Simulation summary

crystal  case  method  minimum Cl-Ir distance [Å]  chlorine solute charge by Bader partitioning [e]  GB expansion along the plane normal, referenced to the clean GB [Å]
chlorine at a Σ5 (001) twist grain boundary in face-centered cubic iridium  substituting for Ir, 1.35 solute atoms per nm²  DFT-r2SCAN  2.23  -0.35  0.03